First-principles data

## HfO2, recoiling O atom, monoclinic baddeleyite structure, axes a < b < c, β = 99°, bonded to 3 Hf, 192-atom cell at 0 K, kicked along [0.79 -1 0.68], 33° from pointing at a bonded neighbour, on a line that passes 1.0 Å from the O atom 2.6 Å ahead
r2SCAN molecular dynamics results
peak displacement of the struck atom (29.7 eV recoil): 5.45 angstrom

## asymmetric 48.2° grain boundary (5 -7 1)/(-1 -1 1) (Σ15) in L12 Zr3Al
r2SCAN + Landauer transport results
remark: this method missed its lab check on pure metals' clean boundaries
resistance-area product: 2.73 fΩ m²
average reflection probability R for electrons incident from the (5 -7 1) grain: 58.8 %
average reflection probability R for electrons incident from the (-1 -1 1) grain: 57.2 %
areal Landauer conductance: 0.2122 ×10¹⁵ S/m²